{"compound": "amorphous InGaZnO4 (cooled at 3 K/ps)", "system": "In atom (bonded to 5 O; 2.53 Å from the defect) at an O vacancy holding one H (charge +1; as H on metal; the missing O was bonded to 3 In and 1 Zn; nearest metals In at 2.1 Å, In at 2.1 Å, In at 2.5 Å, Zn at 2.7 Å and Ga at 3.1 Å)", "method": "r2SCAN", "remark": "such values missed their lab check, which had only other elements; a learned potential made the glass", "¹¹⁵In nuclear quadrupole coupling constant (C_Q) [MHz]": 215, "asymmetry parameter η of the electric field gradient tensor": 0.12}